Simulation summary

formula, system, theory, remark, result
ZrCl₄ on α-cristobalite SiO₂ (101) with 4.9 F per square nanometre, molecularly adsorbed at 0.61 per nm², r2SCAN+rVV10, -, net Bader charge on the adsorbate 0.02 e; vacuum level shift on adsorption 0.24 eV
reaction of the H₂F₃⁻ anion with Si(OSiH₃)F₂–OSiH₃ (model compound for SiO₂) that cleaves the Si–O linkage in water, "associative pathway, 3 additional explicit waters, etchant concentration 1 mol/L", r2SCAN-D4/SMD//B3LYP-D4, "this method missed its lab check; in ωB97M-V/SMD it lies below a neighboring minimum, so is no barrier from that side", "Gibbs energy of the third transition state relative to the separated reactants (H transfer, 25 °C) -13.1 kJ/mol"